[r2SCAN+rVV10] monoclinic C10H8N2 [P2_1/c, #14], at a pressure of 1.5 GPa (remark: doubtful): orientationally averaged effective hole mass (harmonic average) = 2.808 m0
[HSE06] monoclinic Lu2Sc3GaN6 [Pm, #6]: volume per atom = 11.8 A^3/atom
[BEEF-vdW] hexagonal ScHfZr6 [P-6m2, #187]: volume per atom = 23.3 A^3/atom
[r2SCAN] rhombohedral GdKSe2 [R-3m, #166], cell parameters taken from GdTlSe2: net magnetization = 1.75 μB per atom